DFT results

We ran PBEsol on Tl3Sr2BaS3Cl3 (Cm) (-2% (001) biaxial strain) and found that its lowest zone-centre optic mode frequency (negative when imaginary) is 43.88 cm⁻¹, its mean clamped-ion dielectric constant is 4.704 and its n_∞ (orientational average) is 2.169.